Compound  Space group  System  Method  Remark  Result
alpha-cristobalite SiO2 (101) surface carrying 4.9 × 10¹⁴ single silanols/cm²  -  band of the umbrella of CH3 bonded to Si (3 modes per cell) at the reacting site before the step O-SiMe3* + AlCl3 → O-AlCl2* + SiMe3Cl (earlier: SiMe3(NMe2) binds at O-H and loses NMe2 as HNMe2), lateral cell size 1.6 nm²  r2SCAN+rVV10  such values missed their lab check in r2SCAN+rVV10  harmonic wavenumber (intensity-weighted mean) 1272 cm-1; harmonic wavenumber with D in place of H 1013 cm-1
α-quartz GeO2  P3121  Hf on Ge's site next to P on Ge's site, charge +1, C1 symmetry, local vibrational mode: the 4th highest of 9, mostly of atoms other than the defect's P  r²SCAN  its lab check passed, but had no case like this; may lie within the host's longitudinal optical band  harmonic wavenumber 1040 cm-1; harmonic wavenumber (¹⁸O in place of ¹⁶O at an O 1.55 Å from the defect's P) 1005 cm-1
2H-tungsten diselenide  -  defect pair of oxygen incorporated on the selenium sublattice and a tungsten vacancy defect, 2H polytype, at the measured lattice, charge -1, Cs symmetry, local vibrational mode: the 2nd highest of 4, an asymmetric W-O-W stretch  RPBE  the ground state's spin is unsure  harmonic wavenumber 450 cm-1
bare Al(111)  -  gain peak (mostly the umbrella of CH3 bonded to C) in the infrared difference spectrum (after less before, reacting groups only, field normal to the surface, 20 cm-1 line width) of the step Ru(dmbd)(CO)3 → Ru(dmbd)(CO)2* + CO* (dmbd = 2,3-dimethylbutadiene), 1.1 nm² cell  r2SCAN+rVV10  such values missed their lab check in r2SCAN+rVV10; the product may have lower forms  harmonic wavenumber 1382 cm-1
Ru(0001) with 0.25 ML of O in hcp hollows, (2×2)  -  band of the Ru-O stretch of O bonded to three Ru and Si (one mode per cell) at the reacting site after the step SiMe3(NMe2) → SiMe3* + NMe2*, lateral cell size 1.0 nm²  PBEsol  such values missed their lab check in r2SCAN+rVV10; the product may have lower forms  harmonic wavenumber 336 cm-1
hexagonal lanthanum(III) oxide  -  defect pair of aluminum incorporated on the lanthanum sublattice and germanium incorporated on the lanthanum sublattice, charge -1, C1 but nearly Cs symmetry, local vibrational mode: the 2nd highest of 4, mainly a stretch of O-Al  RPBE at r2SCAN's lattice  its lab check passed, but had no case like this  harmonic wavenumber 644 cm-1
otherwise hydrogen-terminated Ge(110) surface  -  band of the bend of GeH bonded to three Ge (4 modes per cell) beside the reacting site before the step Si2H6(g) → Si2H5* + H* (at two bonded surface atoms (bare Ge and bare Ge)), lateral cell size 1.4 nm²  rev-vdW-DF2  -  harmonic wavenumber (intensity-weighted mean) 542 cm-1
α-aluminium oxide  R-3c  defect pair of silicon incorporated on the aluminum sublattice and interstitial oxygen, charge -3, C1 symmetry, local vibrational mode: the only one found about its light atoms, mostly of atoms other than the defect's Si and O  RPBE at r2SCAN's lattice  its lab check passed, but had no case like this; may depend on the cell's size and k-points  harmonic wavenumber 938 cm-1
otherwise hydrogen-terminated Si(111) surface  -  band of the rock of GeH3 bonded to Si (mixed with the motion of the slab's own bonds; 4 modes per cell) at the reacting site after the step Ge2H6(g) → GeH3* + GeH3* (at two neighbouring top atoms (bare Si and bare Si)), lateral cell size 1.2 nm²  rev-vdW-DF2  the product may have lower forms; less sure, as it couples to atoms that were held  harmonic wavenumber (intensity-weighted mean) 460 cm-1
bare Cu(111)  -  gain peak (mostly the C-O stretch of CO bonded to Mo; the 3rd highest in wavenumber of 3 such) in the infrared difference spectrum (after less before, reacting groups only, field normal to the surface, 20 cm-1 line width) of the step Mo(CO)6 → Mo(CO)5* + CO*, 0.9 nm² cell  r2SCAN+rVV10  such values missed their lab check in r2SCAN+rVV10; the product may have lower forms  harmonic wavenumber 1998 cm-1
ferroelectric orthorhombic hafnium dioxide  -  defect pair of carbon incorporated on the oxygen sublattice and yttrium incorporated on the hafnium sublattice, charge 0, at a 4-fold site of O, C1 symmetry, local vibrational mode: the only one, mainly a stretch of O-C  PBEsol at r2SCAN's lattice  its lab check passed, but had no case like this  harmonic wavenumber 921 cm-1
Mo(110) with a (2×1) half-layer of O in threefold hollows  -  band of the antisymmetric deformation of CH3 bonded to Si (mixed with the antisymmetric deformation of CH3 bonded to N; umbrella of CH3 bonded to N; 7 modes per cell) at the reacting site after the step SiMe3(NMe2) → SiMe3* + NMe2*, lateral cell size 1.1 nm²  PBEsol  such values missed their lab check in r2SCAN+rVV10; the product may have lower forms  harmonic wavenumber (intensity-weighted mean) 1381 cm-1